Simulation summary

Task: estimate the PBEsol result for zinc-blende ZnS (F-43m, No. 216) (+0.75% equibiaxial strain in (110)).
Answer: εs 9
As measured, unstrained ZnS (sphalerite, F-43m) has a static permittivity of 8.